Computed values

r2SCAN+rVV10 run on single oxygen atom on the (100) face of tantalum finished: adatom–Ta bond length (shortest) at the most stable site = 2.26 Å, vertical distance above the outermost atom of the clean surface, at the minimum-energy site = 0.61 Å, net Bader charge at the lowest-energy adsorption site = -1.36 e, adatom local spin magnetic moment, magnitude, by Hirshfeld analysis at the energetically most favourable site = 0.00 Bohr magnetons